Q: What does HSE give for C on O's site in alpha-quartz SiO2 [P3221] (charge -1, spin 1/2, about C1 symmetry, nucleus: Si with 3 O at 1.64 to 1.65 Å and 1 C at 1.74 Å, 1.74 Å from the atom with the most spin)?
A: The atomic spin population (Voronoi partitioning) is 0.042 electrons, the PAW-sphere s spin population of the atom is -0.005 electrons, the p-orbital spin population in the atom's PAW sphere is 0.003 electrons and the d contribution to the site's PAW-sphere spin magnetisation is 0.015 electrons.

Q: What does r2SCAN molecular dynamics give for the recoil ejection of GeH from the surface of H-terminated Ge(110) (one H per surface Ge atom) (T = 0 K, supercell area 1.36 nm², one trajectory following a 8.827 eV outward normal recoil of the whole GeH species, with its Ge atom 1.26 Å deeper than the topmost atom and 3 Ge–Ge bonds to the surface)?
A: The outward normal displacement Δz of GeH at 10.6 fs is 0.500 Å, the outward normal displacement Δz of GeH at 22.31 fs is 1.01 Å, the outward normal displacement Δz of GeH at 35.15 fs is 1.51 Å, the outward normal displacement Δz of GeH at 50.46 fs is 2.00 Å, the outward normal displacement Δz of GeH at 70.26 fs is 2.53 Å and the outward normal displacement Δz of GeH at 92.3 fs is 3.00 Å.

Task: estimate the RPBE//rev-vdW-DF2 result for the bond scission of adsorbed BN(CH3)2 that gives N(CH3)2* and B* on tungsten (110) (remark: not checked against measurements).
Answer: ΔE of reaction with adsorbates at infinite separation 0.60 eV

Q: What does r²SCAN give for an extra Zn atom in densified amorphous SiO2 (charge +2, mean over cells' lowest sites) (remark: this method missed its lab check; the glass is a bond-switching model)?
A: The NN distance around Zn is 1.93 Å.